Simulation summary

Crystal, Space group, Theory, Remark, Result
C6H2CaO4S, "Pbcm, orthorhombic", r2SCAN+rVV10, -, elastic constant C44 6.2 GPa; elastic constant C55 20.0 GPa; elastic constant C66 14.0 GPa
NiZn13, "C2/m, monoclinic", r2SCAN, -, elastic constant C11 167 GPa; elastic constant C12 82.5 GPa; elastic constant C13 67.6 GPa; elastic constant C22 146 GPa; elastic constant C23 77.6 GPa; elastic constant C33 154 GPa
Sc3Ru2Ge, P4/mmm, r2SCAN, -, optical reflectivity R at 450 nm 47 %; optical reflectivity R at 550 nm 49 %; optical reflectivity R at 633 nm 56 %; optical reflectivity R at 650 nm 58 %
BaFe2(P2O7)2, "P-1, triclinic", r2SCAN+U, -, dE_g/dP 39.1 meV/GPa; theoretical volumetric deformation potential of the energy gap -2.13 eV; theoretical volume deformation potential of the minimum direct band gap -2.11 eV; fractional change in magnetic moment per fractional change in volume 0.00; bulk modulus −V(∂P/∂V) 54.6 GPa
LiCaNp2O8, "C2/m, monoclinic", r2SCAN, -, magnetic polarization J 0.071 T; spin polarization of the density of states at the Fermi level 100 %
LaIrAl2, "R-3m, rhombohedral", r2SCAN, -, position of the reflectivity dip 520 nm; R_min at the reflectivity dip 44 %
Ba4Zn3Ge5, "P-6m2, hexagonal", r2SCAN, -, Ba 5p orbital occupancy per atom 6.0; occupied Ba 5p band center relative to the Fermi level -13.66 eV; Zn 3d orbital occupancy per atom 10; occupied Zn 3d band center relative to the Fermi level -7.27 eV; Ge 4s orbital occupancy per atom 1.6; occupied Ge 4s band center relative to the Fermi level -8.05 eV
AgZnAl, "Imm2, orthorhombic", r2SCAN, -, optical reflectivity R at 450 nm 71 %; optical reflectivity R at 550 nm 76 %; optical reflectivity R at 633 nm 77 %; optical reflectivity R at 650 nm 77 %
Cu2AsPO7, Cm, r2SCAN, -, me* (DOS) 8.2 m0; Nc at 300 K 5.9e+20 per cm³; energy of the next same-spin conduction band above the lowest conduction band 0.00 eV; hole mass 5.8 m0; hole DOS effective mass 11 m0; Nv at 300 K 9e+20 per cm³
Sb2SeS2, R-3m, r2SCAN+rVV10 shifted to the HSE06 gap, -, "long-wavelength limit of the optical refractive index n∞ 4.34; electronic dielectric constant 18.8; index of refraction n for 589 nm light 5.53; birefringence in the long-wavelength limit 0.292; Δn(589 nm) 1.471; E_onset (direct absorption, α = 1/μm) 1.23 eV"
Sb4As3, "R-3m, rhombohedral", r2SCAN+rVV10, -, "color coordinate L* 85; a* 0.00; CIE b* -4; CIE 1976 a,b chroma 4"
La3Al2Si4, "C2/m, monoclinic", r2SCAN, -, La 5d PDOS at EF (states/eV/La atom) 0.58; La 4f PDOS at EF (states/eV/La atom) 0.19; Al 3p PDOS at EF (states/eV/Al atom) 0.31; Si 3p PDOS at EF (states/eV/Si atom) 0.26
Sc2Ir2Ga3Ge, "Cm, monoclinic", r2SCAN, -, theoretical band gap 0.0 eV
Y6SbO12, "R-3, rhombohedral", r2SCAN, -, O 2p orbital occupancy per atom 4.9; occupied O 2p band center relative to the Fermi level -1.73 eV
CdSb2, "Pna2_1, orthorhombic", r2SCAN+rVV10 shifted to the HSE06 gap, -, refractive index n along [100] at λ = 589 nm 4.35; RI at 589 nm (along b) 4.83; real part of the refractive index for E ∥ c at 589 nm 4.60
LaY2Ni4Zn2, "C2/m, monoclinic", r2SCAN, -, elastic constant C44 46.6 GPa; elastic constant C55 28.1 GPa; elastic constant C66 26.3 GPa; elastic constant C15 -10.6 GPa; elastic constant C25 1.6 GPa; elastic constant C35 6.7 GPa
HfAlB4, "P6/mmm, hexagonal", r2SCAN, -, volume per atom 9 A^3/atom
Ca3Rh7Ga2, "R-3m, rhombohedral", r2SCAN, -, Vzz at the Ga nucleus -11.5 ×10²¹ V/m²; EFG asymmetry parameter η at the Ga site 0.00; Ga quadrupolar coupling constant CQ (absolute value) 47.4 MHz; highest NQR transition frequency for Ga 23.7 MHz
K3OsBr2F6, "C2/m, monoclinic", r2SCAN, -, K 3p orbital occupancy per atom 6.0; occupied K 3p band center relative to the valence band maximum -12.07 eV; Os 5d orbital occupancy per atom 4.9; occupied Os 5d band center relative to the valence band maximum -5.24 eV; Br 4p orbital occupancy per atom 5.8; occupied Br 4p band center relative to the valence band maximum -0.60 eV
Li4Ba3Si2N6, "C2/m, monoclinic", r2SCAN, -, energy separation between the two highest valence bands 0.01 eV
Ti2NbPt3, "Imma, orthorhombic", r2SCAN, "metallic, and in good metals electrons carry most of the heat", Pugh ratio (K/G) 2.16; longitudinal acoustic velocity 5.09 km/s; transverse elastic wave velocity vt 2.73 km/s; Debye velocity 3.05 km/s; ΘD 363 K; κ_min 0.94 W/m-K
Ir2Al8Ge, C2/m, r2SCAN, -, "mean ε2 over 800–2500 nm (interband only, no Drude term) 21"
CaMo(BO3)2, "C2/c, monoclinic", r2SCAN+U, -, net magnetization 0.0 Bohr magnetons per atom
ZrIrZn, "Cmcm, orthorhombic", r2SCAN, -, optical reflectivity R at 450 nm 41 %; optical reflectivity R at 550 nm 43 %; optical reflectivity R at 633 nm 46 %; optical reflectivity R at 650 nm 47 %